Computed values

| Formula | Symmetry | System | Method | Remark | Result |
|---|---|---|---|---|---|
| dissociative attachment of a free electron to TaHF (gas phase, products TaF⁻ and H) | - | - | ωB97M-V//ωB97X-D3(BJ) | not checked against measurements; a ground state's spin is unsure | thermochemical onset at 0 K 2.13 eV |
| TaP | I41md | free-standing 0.65 nm thick (112) film, 6 atomic layers, unlike faces with the top one Ta-terminated, 300 K, current along [1-10] | PBEsol on rescaled r²SCAN geometries | not checked against measurements; functionals differ widely on its moments | Sharvin conductance per unit width 3.55 G₀/nm; ballistic conductance normalised to cross-sectional area 0.425 ×10¹⁵ S/m²; ballistic conductance per unit area relative to bulk 7.83; (σ/τ)/(σ/τ)_bulk at equal constant τ 3.34 |
| single Au atom on suspended monolayer h-BN with a B monovacancy, 4% biaxial tension applied | - | - | HSE06+rVV10 on r²SCAN+rVV10 geometries | the same calculation in r2SCAN+rVV10 missed its lab check | binding energy at the global-minimum site with respect to the free atom, positive if bound 4.16 eV; transition-state energy for penetration relative to the free atom -3.55 eV; energy relative to an adatom on the pristine sheet at its deepest site -3.77 eV; energy at the through-sheet saddle point with respect to an adatom on the defect-free sheet -3.16 eV |
| sinoite (disilicon dinitride oxide) | - | (O(N)–V(Si)) defect complex, charge 0, spin 1/2, about C1 symmetry, nucleus: Si with 1 O at 1.62 Å and 3 N at 1.70 to 1.89 Å, 3.08 Å from the atom with the most spin | DD-PBE0 on HSE06 geometries | the isotropic part lacks core polarization | isotropic part of the ²⁹Si hyperfine tensor -25.5 MHz; silicon-29 dipolar hyperfine coupling constant (A∥ − A_iso)/2 -3.39 MHz |
| amorphous Al2O3 with 7.2 OH/nm² | - | reaction O-H* + MoO2Cl2 → O-MoO2Cl* + HCl at a full inhibitor layer of methanethiol (bound by MeSH + OH* → CH3S* + H2O; 4.5 per nm²), less one molecule per cell,, 10 Pa gas pressure, 1.11 nm² cell | transition-state theory on rev-vdW-DF2//r²SCAN+rVV10 | not checked against measurements; an unconfirmed saddle; one patch of a glass that a learned potential made; the separated products may be too high; the slab has a lower form; with estimated vibrations | base-10 logarithm of the per-site net rate in s⁻¹ at 250 °C, assuming no competing reactions -3.5; base-10 logarithm of the per-site net rate in s⁻¹ at 400 °C, assuming no competing reactions -3.2; base-10 logarithm of the per-site net rate in s⁻¹ at 550 °C, assuming no competing reactions -2.9 |
| thermal atomic layer deposition of Mo on Mo(321) using Mo(CO)6, O3 and H2, pulsed in that order | - | doses: 10 Pa for 2 s then 100 Pa for 10 s then 100 Pa for 10 s, with 5 s purges | a mean-field microkinetic model on rev-vdW-DF2 (worse than guessing on published processes) | this model missed its lab check; every site acts as a step edge in the model; the model has no sink for the precursor's carbon, so any that stays limits growth; saturation is unsure, as dense layers rebuild the surface; by-products leave only because the model's crowding weakens their binding; unlimited, CVD-like growth from an endless supply of gas, with solid MoO2 favoured | net growth per cycle (GPC) of Mo at 200 °C 420 atoms/nm² |
| bare W(110) | - | one impact of a neutral 15 eV Ar atom, incident along the normal, aimed at a point 0.1 Å from the highest W atom, on a line that passes 0.10 Å from W at the top and 1.48 Å from W 2.1 Å below the top, slab at 0 K, depths below the host's highest atom, negative above it | r²SCAN molecular dynamics | one trajectory, not a mean | depth of the projectile at t = 51 fs -2.16 Å; depth of the projectile at t = 61.7 fs -2.81 Å; depth of the projectile at t = 72.2 fs -3.46 Å |
| Ti replacing one Si atom at a depth of 3.1 Å in Ni-terminated δ-Ni2Si(100) | - | lattice parameters b < a < c | rev-vdW-DF2 | - | Ti z-coordinate relative to the top atoms of the clean slab (positive towards vacuum) -2.94 Å; Δr(Ti) relative to the lattice site 0.14 Å; d_min(Ti–Ni) 2.36 Å; atoms-in-molecules (AIM) charge of titanium 1.23 e; max. host atom displacement 0.17 Å |
| La-doped HfO2/SiO2 on Si(001) | - | O atom (bonded to 1 Si at 1.63 Å, 1 Hf at 2.22 Å and 1 La at 2.63 Å; 0.4 Å into the amorphous SiO2 from the SiO2/HfO2 interface nearest the channel's lower face) in a stack | HSE06 ΔSCF | atoms' shifts narrowly missed their lab check; one small model of the interface | O 1s binding energy shift with respect to the average peak position within the amorphous SiO2 on the upper surface of the channel -1.16 eV |
| CHC* dissociation to C2* + H* at the (0001) surface of cobalt | - | - | harmonic transition-state theory on rev-vdW-DF2 | this method missed its lab check on barriers | decadic logarithm of the forward rate coefficient in s⁻¹ at 200 °C 1.8; decadic logarithm of the forward rate coefficient in s⁻¹ at 300 °C 3.8; decadic logarithm of the forward rate coefficient in s⁻¹ at 400 °C 5.3; lg(k_rev/s⁻¹) at 300 °C, site-normalised, unit coverages 7.3 |
| substitutional fluorine impurity (F_O) in low-density (5.53 g cm⁻³) amorphous InGaZnO4 | - | fourfold oxygen site, In–O bonds of 2.13, 2.16, 2.22 and 2.34 Å before substitution, ε_F at the CBM, ½F2 and ½O2 as references | hybrid DFT (HSE06) | a learned potential made the glass; not checked against measurements; one site in one model | defect formation energy, q = +1 -0.66 eV |
| Al(C2H5)2Cl* → Al(C2H5)Cl* + C2H5* on Al/Ni-terminated NiAl(110) | - | - | harmonic transition-state theory on rev-vdW-DF2 | this method missed its lab check on barriers | decadic logarithm of the forward rate coefficient in s⁻¹ at 200 °C 9.5; decadic logarithm of the forward rate coefficient in s⁻¹ at 300 °C 9.9; decadic logarithm of the forward rate coefficient in s⁻¹ at 400 °C 10.3; lg(k_rev/s⁻¹) at 300 °C, site-normalised, unit coverages 10.2; log10 of the fraction of gas-phase collisions with the surface that lead to reaction at 300 °C 0.0 |
| TiN(111)–orthorhombic Hf0.5Zr0.5O2–TiN(111) sandwich structure with its oxygen content raised by 5.6 atoms/nm² | - | O atom (bonded to 2 Zr at 2.05 to 2.10 Å and 1 Hf at 2.10 Å; 2.9 Å from the defect's centre; 3.6 Å into the orthorhombic Hf0.5Zr0.5O2 from the electrode's outer plane that the polarization points away from) at an O vacancy (1.3 Å outside the electrode's outer plane that the polarization points away from) in a stack | LAK ΔSCF on r²SCAN geometries | atoms' shifts narrowly missed their lab check; one small model of the interface; the oxide has a head-to-head domain wall; the shift's zero is unsure by a few tenths of an eV | core-level O 1s binding-energy shift (relative to the mean line 3 to 5.5 Å from the metal in the orthorhombic Hf0.5Zr0.5O2 without the defect) -0.49 eV |
| an O vacancy with added 2 H near the interface of orthorhombic Hf0.5Zr0.5O2(100) on amorphous SiO2 | - | 0.7 Å into the orthorhombic Hf0.5Zr0.5O2 from interface 1 | hybrid DFT (HSE06) | one site in one model; this method missed its lab check | E_t − E_V (+2/0, o-Hf0.5Zr0.5O2) 4.32 eV |
| single gas-phase pair of neutral Mn and Os atoms | - | lowest electronic state found, classical scattering, repulsive part of the potential, vs. center-of-mass energy | scalar-relativistic PBE0 | not checked against measurements | elastic momentum-transfer cross section Q_m at 100 eV 3.91 Å²; elastic momentum-transfer cross section Q_m at 300 eV 2.62 Å²; elastic momentum-transfer cross section Q_m at 1000 eV 1.54 Å²; elastic momentum-transfer cross section Q_m at 3000 eV 0.856 Å² |
| the aqueous cleavage of the Si-O bond of Si(OH)3-OH by H2O2 (keeping its O-O bond) | - | 3 further explicit waters, etchant at 1 mol/L, associative path | r²SCAN-D4/SMD//B3LYP-D4 | this method missed its lab check | effective activation Gibbs energy at 25 °C (maximum rise above the lowest preceding minimum, reactants included) 61.3 kJ/mol; log10 of the reaction rate per bond in 1/s from the Eyring equation at 25 °C with 1 M etchant 2.1 |